Calculated properties

Calculations on Li3Zn2SbO6 (C2/m) with r2SCAN yield a G of 61 GPa and a tensile modulus of 155 GPa.
Calculations on Fe3Ga2 (No. 166) with r2SCAN+DMFT at 600 K with a fixed double counting yield a resistivity change with the assumed scattering rate scaled by 0.1 of 3 % and an electronic thermal conductivity at 600 K from DMFT of 8.8 W m⁻¹ K⁻¹.